ligand-dissociation step Rh(CF<sub>3</sub>C(O)CC(CF<sub>3</sub>)O)* ⟶ Rh* + CF<sub>3</sub>C(O)CC(CF<sub>3</sub>)O* at the Rh(100) surface | harmonic transition-state theory on rev-vdW-DF2 (remark: this method missed its lab check on barriers; a bond is so stretched that an adsorbate may be little more than its pieces; a ligand is bound by another atom than usual) | log10 k<sub>fwd</sub> (s⁻¹) at 200 °C 5.1 | log10 k<sub>fwd</sub> (s⁻¹) at 300 °C 6.4 | log10 k<sub>fwd</sub> (s⁻¹) at 400 °C 7.4
reaction Al(C2H5)(acac)* → Al(acac)* + C2H5* on Al/Cu-terminated θ-CuAl2(101), acac: acetylacetonate | harmonic transition-state theory on RPBE//rev-vdW-DF2 | log10 k<sub>fwd</sub> (s⁻¹) at 200 °C 3.6 | log10 k<sub>fwd</sub> (s⁻¹) at 300 °C 5.2 | log10 k<sub>fwd</sub> (s⁻¹) at 400 °C 6.4 | log10 of the reverse rate constant in s⁻¹ at 300 °C, per site at unit coverages 9.0
SiH<sub>3</sub>CH<sub>3</sub>* → CH<sub>3</sub>* + SiH<sub>3</sub>* on tetragonal WSi<sub>2</sub>(112) (Si-terminated) with 16.9 F/nm² preadsorbed, supercell area of 1.24 nm² | harmonic transition-state theory on r2SCAN+rVV10//rev-vdW-DF2 (remark: the same calculation in rev-vdW-DF2 missed its lab check on clean surfaces' barriers; the surface itself rearranges; the layer rearranges into a lower form than its reference; the layer has a lower arrangement that the search missed; the barrier may be too high, as the path starts above the reactants' lowest state; counts from the reactant's rearranged layer; the top may be too high, as its layer is in a higher form than the reactant's; may include a further rebuilding of the surface; only an estimate, as no saddle converged) | log10 k<sub>fwd</sub> (s⁻¹) at 200 °C -53.6 | log10 k<sub>fwd</sub> (s⁻¹) at 300 °C -42.4 | log10 k<sub>fwd</sub> (s⁻¹) at 400 °C -34.5
HCOOH* → HCOO* + H* on Ir(111) precovered with 3.9 CO/nm², supercell area of 1.03 nm² | harmonic transition-state theory on RPBE//rev-vdW-DF2 (remark: the reactant is unbound in this method, so this means little) | log10 k<sub>fwd</sub> (s⁻¹) at 200 °C 9.0 | log10 k<sub>fwd</sub> (s⁻¹) at 300 °C 9.7 | log10 k<sub>fwd</sub> (s⁻¹) at 400 °C 10.2
the reaction MoHCp(CO)3* → MoH(cyclo[CCHCHCHCH])(CO)3* + H* on Mo(110) precovered with 11.4 H per nm², 1.75 nm² cell | harmonic transition-state theory on r2SCAN+rVV10//rev-vdW-DF2 (remark: the same calculation in rev-vdW-DF2 missed its lab check on clean surfaces' barriers; it may split as it lands; the barrier may be far too high, as the path may not begin at the reactant's lowest pose; may be too fast, as any rise to the separated fragments isn't counted) | log10 k<sub>fwd</sub> (s⁻¹) at 200 °C -7.4 | log10 k<sub>fwd</sub> (s⁻¹) at 300 °C -3.9 | log10 k<sub>fwd</sub> (s⁻¹) at 400 °C -1.3
CH<sub>3</sub>OH* → CH<sub>3</sub>O* + H* on Ru(10-15) precovered with 8.9 CO/nm², supercell area of 1.35 nm² | harmonic transition-state theory on RPBE//rev-vdW-DF2 (remark: the layer rearranges into a higher form than its reference, and a lower one may exist; the search may have missed a lower arrangement of the layer; the reactant is unbound in this method, so this means little) | log10 k<sub>fwd</sub> (s⁻¹) at 200 °C 8.9 | log10 k<sub>fwd</sub> (s⁻¹) at 300 °C 9.7 | log10 k<sub>fwd</sub> (s⁻¹) at 400 °C 10.2
reaction Hf(CH3)2Cp2* + H* → Hf(CH3)2(Cp)* + CpH* on Hf/N-terminated HfN(100) | harmonic transition-state theory on rev-vdW-DF2 (remark: this method missed its lab check on barriers; an adsorbed state has a lower form, perhaps behind a barrier; the saddle is only one stage's, and another may be higher; a lower minimum lies just before the saddle; DFT didn't follow the whole path) | log10 of the forward rate coefficient in s⁻¹ per surface site at 200 °C, for unit coverages of the reactants -2.4 | log10 of the forward rate coefficient in s⁻¹ per surface site at 300 °C, for unit coverages of the reactants -0.1 | log10 of the forward rate coefficient in s⁻¹ per surface site at 400 °C, for unit coverages of the reactants 1.5
reaction Co(CH3CH(CH3)NCHCHNC(CH3)CH3)(iPr-dad)* → Co(iPr-dad)* + CH3CH(CH3)NCHCHNC(CH3)CH3* on Al/Co-terminated CoAl(110), iPr-dad: 1,4-diisopropyl-1,4-diazabutadiene | harmonic transition-state theory on rev-vdW-DF2 (remark: this method missed its lab check on barriers; the program warned about an electronic state; the barrier may be far too high, as the path may not begin at the reactant's lowest pose) | log10 k<sub>fwd</sub> (s⁻¹) at 200 °C 1.9 | log10 k<sub>fwd</sub> (s⁻¹) at 300 °C 3.9 | log10 k<sub>fwd</sub> (s⁻¹) at 400 °C 5.3
dissociation of adsorbed CH<sub>3</sub>C(CH<sub>3</sub>)CH<sub>3</sub> into CH<sub>3</sub>C(CH<sub>2</sub>)CH<sub>3</sub>* and H* on Al-terminated NiAl(100) | harmonic transition-state theory on optB88-vdW//rev-vdW-DF2 (remark: the same calculation in rev-vdW-DF2 missed its lab check on barriers) | log10 k<sub>fwd</sub> (s⁻¹) at 200 °C 2.4 | log10 k<sub>fwd</sub> (s⁻¹) at 300 °C 4.1 | log10 k<sub>fwd</sub> (s⁻¹) at 400 °C 5.4 | log10 of the reverse rate constant in s⁻¹ at 300 °C, per site at unit coverages -1.2
formation of Al(CH<sub>3</sub>CH(CH<sub>2</sub>)CH<sub>3</sub>)3Cl* and NiCl* from Al(CH<sub>3</sub>CH(CH<sub>2</sub>)CH<sub>3</sub>)3* and NiCl<sub>2</sub>* on the Al termination of Ni<sub>2</sub>Al<sub>3</sub>(10-11) | harmonic transition-state theory on rev-vdW-DF2 (remark: this method missed its lab check on barriers; the barrier may be far too high, as the path may not begin at the reactant's lowest pose; only an estimate, as no saddle converged) | log10 of the forward rate coefficient in s⁻¹ per surface site at 200 °C, for unit coverages of the reactants 6.7 | log10 of the forward rate coefficient in s⁻¹ per surface site at 300 °C, for unit coverages of the reactants 7.7 | log10 of the forward rate coefficient in s⁻¹ per surface site at 400 °C, for unit coverages of the reactants 8.4 | log10 of the reverse rate constant in s⁻¹ at 300 °C, per site at unit coverages 7.5
dissociation of adsorbed MoI<sub>4</sub> into MoI<sub>3</sub>* and I* on Si-terminated Mo<sub>5</sub>Si<sub>3</sub>(110) | harmonic transition-state theory on RPBE//rev-vdW-DF2 (remark: it probably has a faster way to split; only an estimate, as no saddle converged) | log10 k<sub>fwd</sub> (s⁻¹) at 200 °C 5.8 | log10 k<sub>fwd</sub> (s⁻¹) at 300 °C 6.9 | log10 k<sub>fwd</sub> (s⁻¹) at 400 °C 7.7 | log10 of the reverse rate constant in s⁻¹ at 300 °C, per site at unit coverages -11.5 | log10 of the reactive sticking probability at 300 °C 0.0
Si<sub>2</sub>Cl<sub>6</sub>* dissociation to SiCl<sub>2</sub>SiCl<sub>3</sub>* + Cl* over Si-precovered, Si-terminated NbSi<sub>2</sub>(10-12) (13.7 adatoms/nm²), supercell area of 1.53 nm² | harmonic transition-state theory on r2SCAN+rVV10//rev-vdW-DF2 (remark: the same calculation in rev-vdW-DF2 missed its lab check on clean surfaces' barriers; the layer has a lower arrangement that the search missed; may be too fast, as any rise to the separated fragments isn't counted) | log10 k<sub>fwd</sub> (s⁻¹) at 200 °C 9.0 | log10 k<sub>fwd</sub> (s⁻¹) at 300 °C 9.5 | log10 k<sub>fwd</sub> (s⁻¹) at 400 °C 9.9 | log10 of the reactive sticking probability at 300 °C -2.6
reaction Zr(MeCp)2* → Zr(MeCp)* + (MeCp)* on Si-terminated ZrSi2(021) (axes c < a < b) | harmonic transition-state theory on r2SCAN+rVV10//rev-vdW-DF2 (remark: the same calculation in rev-vdW-DF2 missed its lab check on barriers; DFT didn't follow the whole path) | log10 k<sub>fwd</sub> (s⁻¹) at 200 °C 0.6 | log10 k<sub>fwd</sub> (s⁻¹) at 300 °C 2.8 | log10 k<sub>fwd</sub> (s⁻¹) at 400 °C 4.3 | log10 of the reverse rate constant in s⁻¹ at 300 °C, per site at unit coverages -0.6
reaction Ni(tmeda)Cl2* → Ni(CH3N(CH2)CH2CH2N(CH3)CH3)Cl2* + H* on Ni/Si-terminated NiSi(111) precovered with 7.8 Ni per nm², 1.54 nm² cell, tmeda: tetramethylethylenediamine | harmonic transition-state theory on RPBE//rev-vdW-DF2 (remark: an adsorbed state may be short-lived; it may split as it lands; may be too fast, as any rise to the separated fragments isn't counted; may be bound too weakly, as this method favours another spin) | log10 k<sub>fwd</sub> (s⁻¹) at 200 °C 1.1 | log10 k<sub>fwd</sub> (s⁻¹) at 300 °C 3.1 | log10 k<sub>fwd</sub> (s⁻¹) at 400 °C 4.5
surface scission of the Co–CH<sub>3</sub>N(CH<sub>3</sub>)CH<sub>2</sub>CHN(CH<sub>3</sub>)CH<sub>3</sub> bond, Co(CH<sub>3</sub>N(CH<sub>3</sub>)CH<sub>2</sub>CHN(CH<sub>3</sub>)CH<sub>3</sub>)* → Co* + CH<sub>3</sub>N(CH<sub>3</sub>)CH<sub>2</sub>CHN(CH<sub>3</sub>)CH<sub>3</sub>*, on CoSi<sub>2</sub>(110) with mixed Co/Si termination | harmonic transition-state theory on r2SCAN+rVV10//rev-vdW-DF2 (remark: the same calculation in rev-vdW-DF2 missed its lab check on barriers) | log10 k<sub>fwd</sub> (s⁻¹) at 200 °C 9.0 | log10 k<sub>fwd</sub> (s⁻¹) at 300 °C 9.7 | log10 k<sub>fwd</sub> (s⁻¹) at 400 °C 10.2 | log10 of the reverse rate constant in s⁻¹ at 300 °C, per site at unit coverages 5.0
Cl elimination from adsorbed Si<sub>2</sub>Cl<sub>6</sub> to adsorbed SiCl<sub>2</sub>SiCl<sub>3</sub> on Si-terminated PtSi(011) (lattice axes b < a < c) carrying 5.1 F/nm², supercell area of 1.58 nm² | harmonic transition-state theory on r2SCAN+rVV10//rev-vdW-DF2 (remark: the same calculation in rev-vdW-DF2 missed its lab check on clean surfaces' barriers; the layer rearranges into a higher form than its reference, and a lower one may exist; may be too fast, as any rise to the separated fragments isn't counted) | log10 k<sub>fwd</sub> (s⁻¹) at 200 °C -20.0 | log10 k<sub>fwd</sub> (s⁻¹) at 300 °C -14.4 | log10 k<sub>fwd</sub> (s⁻¹) at 400 °C -10.5 | base-10 logarithm of the reaction probability per incident gas molecule at 300 °C, if not blocked by the layer -27.2
reaction Ru(Me-amd)2(CO)2* → Ru(Me-amd)2(CO)* + CO* on Al-terminated RuAl(100) precovered with 22.3 Ru per nm², 1.61 nm² cell, Me-amd: N,N'-dimethylacetamidinate | harmonic transition-state theory on r2SCAN+rVV10//rev-vdW-DF2 (remark: the same calculation in rev-vdW-DF2 missed its lab check on clean surfaces' barriers; may include the slab's own magnetism; an adsorbed state may be short-lived; the program warned about an electronic state; the search may have missed a lower arrangement of the layer; may be too fast, as any rise to the separated fragments isn't counted) | log10 k<sub>fwd</sub> (s⁻¹) at 200 °C 10.6 | log10 k<sub>fwd</sub> (s⁻¹) at 300 °C 11.1 | log10 k<sub>fwd</sub> (s⁻¹) at 400 °C 11.4
SiH<sub>3</sub>Cl* → SiH<sub>3</sub>* + Cl* on a RuSi(110) slab (CsCl type, Ru/Si-terminated) with a preadsorbed Si coverage of 14.4 nm⁻², supercell area of 0.97 nm² | harmonic transition-state theory on r2SCAN+rVV10//rev-vdW-DF2 (remark: the same calculation in rev-vdW-DF2 missed its lab check on clean surfaces' barriers) | log10 k<sub>fwd</sub> (s⁻¹) at 200 °C 2.1 | log10 k<sub>fwd</sub> (s⁻¹) at 300 °C 3.8 | log10 k<sub>fwd</sub> (s⁻¹) at 400 °C 5.0 | log10 of the reactive sticking probability at 300 °C -8.7
reaction Si2Cl6* → 2 SiCl3* on Si-terminated C54-TiSi2(111) precovered with 8.8 Si per nm², supercell area of 1.36 nm² | harmonic transition-state theory on rev-vdW-DF2 (remark: this method missed its lab check on clean surfaces' barriers; DFT didn't follow the whole path) | log10 k<sub>fwd</sub> (s⁻¹) at 200 °C 2.1 | log10 k<sub>fwd</sub> (s⁻¹) at 300 °C 4.0 | log10 k<sub>fwd</sub> (s⁻¹) at 400 °C 5.3 | log10 of the reverse rate constant in s⁻¹ at 300 °C, per site at unit coverages -5.3 | log10 of the reactive sticking probability at 300 °C -8.7
the reaction Ta(CH3)3Cl2* → Ta(CH2)(CH3)2Cl2* + H* on Si-terminated TaSi2(10-12) precovered with 6.5 I per nm², 1.53 nm² cell | harmonic transition-state theory on RPBE//rev-vdW-DF2 (remark: the surface itself rearranges; an adsorbed state may be short-lived; the layer rearranges into a higher form than its reference, and a lower one may exist; the search may have missed a lower arrangement of the layer; may be too fast, as any rise to the separated fragments isn't counted; the reactant is unbound in this method, so this means little) | log10 k<sub>fwd</sub> (s⁻¹) at 200 °C -27.2 | log10 k<sub>fwd</sub> (s⁻¹) at 300 °C -20.6 | log10 k<sub>fwd</sub> (s⁻¹) at 400 °C -16.0